DFT results

ordered In0.5Ga0.5P0.75As0.25 (R3m, no. 160), +3% uniaxial strain along [0001], other dimensions held | HSE06 | theoretical band gap: 0.74 eV